Computed values

Task: estimate the SevenNet-0 (machine-learned potential) result for CaCu2SiS4 (I-42m).
Answer: Hill-averaged shear modulus G_H 15.03 GPa, aggregate Young's modulus Y (VRH) 41.63 GPa, C11 109.4 GPa, C12 68.28 GPa, C13 56.77 GPa and C33 51.16 GPa

Q: What does r²SCAN give for Ni2TaSi2 (I4/mmm) (cell parameters taken from HfNi2Si2)?
A: The e-ph resistivity at room temperature (I ∥ ab) is 32.29 μΩ cm, the ρ_c (phonon-limited, 300 K) is 23.44 μΩ cm, the λ_e-ph is 0.335 and the mean free path of electrons at room temperature is 5.585 nm.

Q: What does r²SCAN+rVV10 give for ordered Hf0.5Zr0.5Se1.5Te0.5 (P3m1) (remark: without LO-TO splitting)?
A: The highest Γ-point phonon frequency is 252 cm-1.

Q: What does HSE06 give for Ba2SbNbO6 (C2/m)?
A: The calculated smallest direct gap is 2.244 eV.